Computed values

Q: What does BLYP give for ordered CdSe₀.₇₅S₀.₂₅ in P-43m?
A: The calculated VBM–CBM gap is 0.49 eV.